formula  space group  system  theory  result
RbBa2P5O15  Pc  -  optB86b-vdW  calculated band gap 5.28 eV
Ca5(BO3)3F  Cm  on the r2SCAN structure  G₀W₀@r²SCAN  calculated least direct gap 7.34 eV